Simulation summary

formula & system & theory & remark & result \\
\hline
low-cristobalite SiO2(101) with 4.9 single silanol groups per square nanometre & reaction O-SiMe3* + HfCl4 → O-HfCl3* + SiMe3Cl (inhibitor's displacement; following O-H* + SiMe3(NMe2) → O-SiMe3* + HNMe2; the grafted Si is bonded to one O of the surface), surface cell area 1.63 nm² & HSE06-D3(BJ)//r²SCAN+rVV10 & not checked against measurements & pre-reaction adsorption energy, negative when bound -1.19 eV; energy of the separated products relative to the separated reactants -0.29 eV; energy of the separated products relative to the separated reactants, at the best site found -0.35 eV; pre-desorption reaction energy, from separated reactants to adsorbed products -0.74 eV; desorption energy of the gas-phase product 0.45 eV \\
amorphous InGaZnO4 quenched at 3 K/ps & O atom (neighbours Ga at 1.88 Å (which has 4 O), Zn at 2.00 Å (3 O), Zn at 2.10 Å (4 O), In at 2.18 Å (5 O); 2.97 Å from the defect) at an O vacancy (charge +2; the missing O was bonded to 1 In, 1 Ga and 2 Zn; nearest metals Zn at 2.2 Å, In at 2.5 Å, Ga at 2.7 Å, Zn at 3.0 Å and In at 3.5 Å), 1 eV smearing, energy calibration from the experimental ZnO peak position & LAK with a full core hole on r²SCAN geometries & not checked against measurements; a learned potential made the glass; includes a lasting rearrangement of the glass & absolute height of the 1st of 5 peaks in the oxygen K-edge absorption spectrum 0.83 Mb; σ_peak (O K-edge, 2nd of 5 peaks) 1.03 Mb; O K-edge absorption cross section at the 3rd of 5 peaks 0.99 Mb; cross section at the 4th of 5 maxima in the O K-edge XANES 0.44 Mb; cross section at the 5th of 5 maxima in the O K-edge XANES 0.30 Mb \\